rhombohedral magnesium lead manganese oxide Mg2PbMnO6 (space group R3) by PBEsol → formation energy from the elements -1.92 eV atom⁻¹
orthorhombic cadmium magnesium oxide CdMg2O3 (space group Cmc21) by PBEsol+D3 (remark: doubtful: it includes the strain energy of another functional's geometry) → formation energy from the elements -2.13 eV atom⁻¹
Ba2Mg2AsPO (space group Cmcm) by rSCAN (remark: doubtful: it includes the strain energy of another functional's geometry) → formation energy from the elements -1.61 eV atom⁻¹
rhombohedral Sr3In3SnGe2H3 (space group R3) by SCAN+rVV10 → formation energy from the elements -0.50 eV atom⁻¹
hexagonal Na3Sr3P2Sb (space group P-62m) by r²SCAN → formation energy from the elements -0.98 eV atom⁻¹
tetragonal zirconium niobium tantalum germanide ZrNb4TaGe4 (space group P4/m) by LAK (remark: doubtful: it includes the strain energy of another functional's geometry) → formation energy from the elements -0.50 eV atom⁻¹
triclinic ordered Hf0.5Zr0.5Se2I2 (space group P1) by BEEF-vdW → formation energy from the elements -0.98 eV atom⁻¹
orthorhombic V6CrRu5 intermetallic (space group Immm) by PBEsol → formation energy from the elements -0.26 eV atom⁻¹
tetragonal MgLaPd2Al intermetallic (space group P4/nmm) by r2SCAN+rVV10 → formation energy from the elements -0.76 eV atom⁻¹
tetragonal NbIr5Ga4 intermetallic (space group P4/mmm) by PBEsol → formation energy from the elements -0.46 eV atom⁻¹
tetragonal platinum aluminum germanide Pt7AlGe2 (space group I4/mmm) by N12 (remark: doubtful: it includes the strain energy of another functional's geometry) → formation energy from the elements -0.52 eV atom⁻¹
BaSrLaTaO6 (space group Cm) by SCAN (remark: doubtful: it includes the strain energy of another functional's geometry) → formation energy from the elements -3.43 eV atom⁻¹
monoclinic ordered Hf0.5Zr1.5V2C3N (space group Pm) by r²SCAN → formation energy from the elements -0.99 eV atom⁻¹
monoclinic molybdenum vanadium selenide MoVSe4 (space group Pm) by LDA (remark: doubtful: it includes the strain energy of another functional's geometry) → formation energy from the elements -0.71 eV atom⁻¹
rhombohedral calcium zirconium phosphide CaZrP2 (space group R3m) by optB86b-vdW (remark: doubtful: it includes the strain energy of another functional's geometry) → formation energy from the elements -1.27 eV atom⁻¹
trigonal Ca3N2 (calcium nitride) (space group P-3m1) by SevenNet-l3i5+D3(BJ) (machine-learned potential) → formation energy from the elements -0.88 eV atom⁻¹; vs experimental value: Ca3N2 (Ia-3): formation enthalpy -0.9112 eV/atom (298 K)